First-principles data

With PBE0, we obtain for Cd incorporated on the In sublattice in AlGaInP3 (P3m1) (1 of 4 replaced) (remark: doubtful) a net spin moment of the cell of 0.000 μB and a largest spin moment on one atom of 0.000 μB. With r²SCAN, we obtain for a neutral P interstitial in Y2H6P3F3 (P321) (42-atom cell) a net spin moment of the cell of 1 μB and a largest spin moment on one atom of 0.060 μB.